Formula, System, Method, Maximum Al–O bond distance in the adsorbate [Å], Maximum C–O bond distance in the adsorbate [Å]
Al(C2H5)(acac) adsorbed on Al-terminated RuAl(100), acac: acetylacetonate, rev-vdW-DF2, 1.88, 1.49